Calculated properties

At the r2SCAN + T-matrix and Boltzmann transport level, an I substitutional (I_Si) in silicon (Si) (BTE-RTA, T = 300 K, q = +1, n_def = 1e20 cm⁻³, carrier-phonon scattering not included) (remark: this method missed its lab check on dopants that give free carriers; rough, as its electronic state depends on the k-points) shows a ν at 50% cumulative κL of 1.5 THz and a cutoff phonon mean free path for 50% accumulation of κ_lat of 230 nm. According to rev-vdW-DF2//r2SCAN+rVV10, the reaction SiH4(g) + H* → SiH3* + H2(g) (exchange with a surface group; the molecule's H atom bonds to the surface group's H atom, and the rest of the molecule stays on the surface) at a surface N adatom on H-covered AlN(0001) surface with (2×2) periodicity and N adatoms (1.00 nm² surface cell) (remark: not checked against measurements; other bonds change too; the product isn't quite the equation's) has a ΔE_rxn from the separated reactants to the separated products of 2.23 eV and a desorption energy of the volatile product of 0.09 eV. According to HSE06, Ce-doped o-ZrO2 (Pca2₁) at 12.5% of the cation sites, with the dopants layered in successive adjacent cation planes perpendicular to b (variable-cell relaxation to zero stress, Zr28Ce4O64 supercell) has an average clamped static dielectric constant of 28.5, a static relative permittivity εr along the long axis a at constant strain of 22.6, a clamped static relative permittivity along b of 29.2 and a static k value along the polar c axis at fixed strain of 33.7. According to HSE06 on r2SCAN geometries, an O atom (bonded to 3 In and 1 Ga; 2.87 Å from the defect) at an O vacancy (charge +2; the missing O was bonded to 3 In and 1 Ga; nearest metals Ga at 2.1 Å, In at 2.2 Å, In at 2.6 Å, In at 2.6 Å and Ga at 3.3 Å) in amorphous In-Ga oxide (In:Ga = 2:1) (remark: such values missed their lab check; a learned potential made the glass) has a ¹⁷O C_Q of -1.64 MHz. According to r²SCAN, tetragonal (P42/nmc) ZrO2 co-doped with La on 12.5% and Ti on 6.25% of the cation sites, with compensating vacancies on 3.12% of the O sites (fully relaxed, single Zr26La4Ti2O62 SQS) (remark: not checked against measurements; the tetragonal cell is distorted, and is tetragonal only on average) has a mean optical dielectric constant of 5.01. According to r²SCAN, LaIrIn5 [P4/mmm] (r2SCAN structure) has a ρλ along the a axis at constant λ of 16.0 ×10⁻¹⁶ Ω m², a ρ₀λ product along c (constant mean free path approximation) of 24.3 ×10⁻¹⁶ Ω m² and a product of bulk resistivity and electron mean free path ρ0λ (constant λ, conductivity averaged over directions) of 18.0 ×10⁻¹⁶ Ω m². At the GGA-PBEsol level, Re at a Σ = 19 (116)[1-10] symmetric tilt GB in body-centred cubic Mo (solute coverage of one atom per 0.61 nm²) (remark: only its sign in r2SCAN was checked against measurements) shows an effect of solute on work of separation, per solute atom, Rice-Wang (positive = cohesion-enhancing, negative = embrittling), ground-state solute site on either fracture surface of 0.32 eV. At the r2SCAN+rVV10 level, Zn,O-codoped wurtzite AlN with 8.33% of the cation sites occupied by Zn and 8.33% of the anion sites by O (zero stress, single Al44Zn4N44O4 SQS, monodomain state) (remark: not checked against measurements) shows a piezoelectric coefficient e33 of 1.45 C m⁻², a piezoelectric coefficient e31 of -0.56 C m⁻², a piezoelectric coefficient e15 of -0.32 C m⁻² and an e31,f of -0.98 C m⁻². At the LAK on r2SCAN geometries level, a Zn atom (bonded to 4 O; 3.30 Å from the defect) at interstitial H (charge +1; as a hydroxyl; nearest metals In at 2.5 Å, Zn at 2.5 Å, Zn at 2.5 Å, Ga at 2.9 Å and In at 3.2 Å) in amorphous mixed oxide of indium, gallium and zinc in the atomic proportions 1:1:2 (remark: such values missed their lab check; a learned potential made the glass) shows a nuclear quadrupole coupling constant C_Q of ⁶⁷Zn of 28.7 MHz. According to GGA-PBEsol, nitrogen-doped polar orthorhombic Hf0.5Zr0.5O2 (space group Pca2_1), N on 9.38% of anion sites, compensating V_O on 4.69% of O sites (fully relaxed, single Hf16Zr16O55N6 SQS) (remark: not checked against measurements; a more distorted form of the stress-free polar phase is lower) has a B_VRH of 217 GPa and a shear modulus (Voigt–Reuss–Hill average) of 91 GPa. According to optB88-vdW//rev-vdW-DF2, Ni(cyclo[CCHCHCHCH])(NO)* → Ni(NO)* + cyclo[CCHCHCHCH]* on Si-terminated NiSi2(111) (remark: the same calculation in rev-vdW-DF2 missed its lab check) has an activation barrier relative to the adsorbed reactant of 1.51 eV. At the ωB97X-D3(BJ) level, the reaction TaCl5(g) + SiH2Cl2(g) → Ta(SiHCl2)Cl4(g) + HCl(g) shows a length of the reacting Ta–Cl bond in the first reactant of 2.27 Å, a Mayer bond order of the first reactant's reacting tantalum–chlorine bond of 1.22, a Hirshfeld stockholder charge of the first reactant's tantalum atom of 0.61 e, a H–Si bond length (reacting bond, second reactant) of 1.47 Å and a Mayer bond order of the reacting H-Si bond in the second reactant of 0.94. At the GGA-PBEsol level, interfacial C in the Cu(111)/Ta-TaN(0001) coincidence interface (Ta-terminated TaN, WC structure type) (one impurity atom per 0.66 nm², near-coincidence match of 4:3 surface cells, in-plane rotation 30°, misfit accommodated by straining TaN -0.6% and -0.6%) (remark: the same calculation in r2SCAN missed its lab check; an idealized interface, with no sites tried inside the TaN; the two sides sheared, so it depends on the coverage; the conductor would break within itself first) shows a free-surface minus interface segregation energy per solute atom (Rice-Wang, negative = embrittling), with the solute on the TaN fracture surface of -0.68 eV. According to scalar-relativistic Hartree-Fock, the isolated neutral Mn–Ir diatomic system (head-on impact, CM-frame energies, lowest electronic state obtained) (remark: not checked against measurements) has a classical turning point at 300 eV of 0.856 Å, a classical turning point at 1000 eV of 0.644 Å and a classical turning point at 3000 eV of 0.4654 Å. At the LAK ΔSCF on r2SCAN geometries level, a Ga atom (neighbours O at 1.85, 1.92, 1.96, 2.04, 2.09 and 2.10 Å; nearest metal Ga at 2.82 Å; 3.77 Å from the defect) at an O vacancy (charge +2; the missing O was bonded to 3 Ga; nearest metals Ga at 1.9 Å, Ga at 2.1 Å, Ga at 2.3 Å, Ga at 3.0 Å and Ga at 3.1 Å) in Ga2O3 in the amorphous phase (remark: not checked against measurements; a learned potential made the glass; includes a lasting rearrangement of the glass; without the cell's charged background, about 0.2 eV higher per unit of positive charge) shows a Ga 2p binding energy relative to the average for gallium in the defect-free film of -0.80 eV. According to r²SCAN, a free-standing 1.03 nm diameter [100] nanowire of Al [Fm-3m] (21 atoms per repeat) has a N(EF) of 0.664 states/(eV atom). At the transition-state theory on optB88-vdW//r2SCAN+rVV10 level, the reaction O-[C2H6ClSi]* + MoCl5 → O-MoCl4* + [C2H6ClSi]Cl at a full inhibitor layer of dichlorodimethylsilane (bound by SiMe2Cl2 + H* → SiC2H6Cl* + HCl; 3.6 per nm²), less one molecule per cell, on OH-terminated amorphous Al2O3 (7.2 OH nm⁻²) (at a gas pressure of 10 Pa, in a 1.11 nm² simulation cell) (remark: not checked against measurements; an unconfirmed saddle; one patch of a glass that a learned potential made; the separated products may be too high; the slab has a lower form; with estimated vibrations) shows a log10(net TOF / s⁻¹) at 250 °C, without competing reactions of -8.8, a log10(net TOF / s⁻¹) at 400 °C, without competing reactions of -7.4 and a log10(net TOF / s⁻¹) at 550 °C, without competing reactions of -6.4. At the transition-state theory on RPBE with PBEsol's prefactor level, an individual Ru atom on the (111) surface of Rh (remark: the same calculation in r2SCAN+rVV10 missed its lab check on barriers; functionals disagree on its spin) shows a single-path hopping rate in the most favourable direction at 25 °C of 2.6e+09 s⁻¹, a single-path hopping rate in the most favourable direction at 100 °C of 1e+10 s⁻¹, a single-path hopping rate in the most favourable direction at 250 °C of 5.1e+10 s⁻¹ and a single-path hopping rate in the most favourable direction at 400 °C of 1.2e+11 s⁻¹. At the ωB97X-D3(BJ) level, gaseous Si2⁺ (quartet, cation of: disilicon) shows a Si–Si distance of 2.242 Å. According to HSE06 on r2SCAN geometries, an O atom (bonded to 3 In and 1 Zn; 3.05 Å from the defect) at an O vacancy holding one H (charge +1; as H on metal; the missing O was bonded to 2 In, 1 Ga and 1 Zn; nearest metals In at 2.1 Å, Zn at 2.2 Å, In at 2.2 Å, Ga at 2.4 Å and In at 3.6 Å) in amorphous mixed oxide of indium, gallium and zinc in the atomic proportions 10:1:1 (remark: such values missed their lab check; a learned potential made the glass) has a ¹⁷O C_Q of -1.69 MHz. At the optB88-vdW//rev-vdW-DF2 level, AlBr3(ads) → AlBr2(ads) + Br(ads) on Al-terminated Al3Ta(110) (remark: this method puts whole depositions too far uphill) shows a reaction energy with each species adsorbed separately of 0.33 eV. At the optB88-vdW//rev-vdW-DF2 level, decomposition of adsorbed SiH3CH2CHCH2 to adsorbed CH2CHCH2 and adsorbed SiH3 on Co/Si-terminated CoSi(100) (remark: the same calculation in rev-vdW-DF2 missed its lab check; it probably has a faster way to split) shows an activation barrier relative to the adsorbed reactant of 1.07 eV and an energy of the activated complex relative to the reactant in the gas phase of -1.02 eV. According to GGA-PBEsol, migration of the Cr interstitial in zinc blende SiGe [F-43m, cubic] (an ordered alloy, path: the lowest for long-range travel, charge +1) (remark: not checked against measurements) has a diffusion barrier of 0.59 eV. According to LAK on r2SCAN geometries, an O atom (bonded to 3 In and 1 Ga; 3.63 Å from the defect) at interstitial H (charge -1; as a hydroxyl; nearest metals Zn at 2.5 Å, In at 2.7 Å, In at 2.8 Å, Ga at 2.9 Å and Zn at 2.9 Å) in amorphous In-Ga-Zn oxide (In:Ga:Zn = 2:2:1) (remark: such values missed their lab check; a learned potential made the glass; it may ionize in a larger cell; metals trap two of the electrons, and in HSE06 such forms are almost never as stable as charge +1; includes a lasting rearrangement of the glass) has a ¹⁷O C_Q of -2.67 MHz.